Computed values

crystal	case	theory	remark	result
amorphous SiO2 with 4.1 F per nm²	O atom (bonded to C and Hf; one of 3 alike) of intact adsorbed Hf(OMe)4, coverage 0.69 per nm²	r2SCAN+rVV10	one small patch, and a learned potential made the glass; the surface is metastable, as it has a lower form; at best metastable, as a reacted form is lower	bonded O–C distance 1.39 Å; bonded O–Hf distance 1.91 Å; height z (z = 0 at the top heavy atom of the adsorbate-free surface) 3.1 Å
hydroxyl-covered wurtzite-type ZnO(0001) bearing 5.6 bridge-bonded OH groups per square nanometer	O atom (in C4H10AlO; bonded to C and Al, and to Zn of the surface) of the adsorbed product of the step O-H* + AlMe2(OiPr) → O-AlMe(OiPr)* + CH4, adsorbate coverage of 0.92 per nm²	r2SCAN+rVV10	the slab has an unscreened polarization field; the product may have lower forms	bonded O–C distance 1.44 Å; bonded O–Al distance 1.87 Å; adsorbate–surface O–Zn bond length 2.06 Å; height z (z = 0 at the top heavy atom of the adsorbate-free surface) 0.7 Å
bare 2×2 adatom–rest-atom reconstructed (111) face of Si	O atom (in CO; bonded to C) of reacted CO (inserted into a surface Si-Si bond), adsorbate coverage of 0.65 per nm²	r2SCAN+rVV10	the real surface's full reconstruction is left out; other products may be lower	bonded O–C distance 1.19 Å; height z (z = 0 at the top heavy atom of the adsorbate-free surface) 1.6 Å
bare (0001) β-Si₃N₄	O atom (bonded to C, and to Si of the surface; one of 2 alike) of intact adsorbed CO2, adsorbate coverage of 0.67 per nm²	r2SCAN+rVV10	the surface is metastable, as it has a lower form	bonded O–C distance 1.34 Å; adsorbate–surface O–Si bond length 1.77 Å; height z (z = 0 at the top heavy atom of the adsorbate-free surface) 1.1 Å